First-principles data

## alpha-quartz SiO2 (P3221), P on Si's site next to a vacancy of O, charge -1, C1 symmetry, local vibrational mode: the 2nd highest of 2, mostly of atoms other than the defect's P, in a phonon gap
HSE06 at r2SCAN's lattice results
remark: its lab check passed, but had no case like this; may lie within the host's longitudinal optical band
harm. freq.: 926 cm⁻¹

## silicon, point defect N_i, charge -1, C2 symmetry, local vibrational mode: the 2nd highest of 2
PBEsol at r2SCAN's lattice results
harmonic mode frequency ω (64-site supercell, Brillouin zone sampled at one point): 663 cm⁻¹

## monoclinic hafnium oxide, (C_O–Zr_Hf) defect complex, charge +3, at a 3-fold site of O, C1 symmetry, local vibrational mode: the 2nd highest of 2, mainly a stretch of O-C
r2SCAN results
remark: its lab check passed, but had no case like this
harm. freq.: 929 cm⁻¹
harmonic LVM frequency (defect carbon as ¹³C instead of ¹²C): 906 cm⁻¹
ω_harm (¹⁶O→¹⁸O, one O at 1.41 Å from defect C): 916 cm⁻¹

## alpha-alumina (#167), (C_Al–C_O) defect complex, charge -1, C1 symmetry, local vibrational mode: the highest of 3, shared by the defect's C and C
PBEsol at r2SCAN's lattice results
remark: its lab check passed, but had no case like this
harm. freq.: 1562 cm⁻¹

## β-Si3N4(0001) with surface densities of 6.0 nm⁻² for NH2 and 6.0 nm⁻² for NH, band of the Mo-N stretch of N bonded to Mo and Si (mixed with the Si-N stretch of N bonded to Mo and Si; one mode per cell) at the reacting site after the step N-MoCl4* + NH3 → N-MoCl3(NH2)* + HCl (earlier: MoCl5 binds at N-H and loses Cl as HCl; one surface proton had also moved), A_cell = 1.5 nm²
rev-vdW-DF2 results
remark: such values missed their lab check in r2SCAN+rVV10; the product may have lower forms
harm. freq.: 1043 cm⁻¹